DFT results

Calculations on a single In adatom at a close-packed step of Pt(100) with GGA-PBEsol yield an energy at the lower step edge relative to the terrace of -0.226 eV.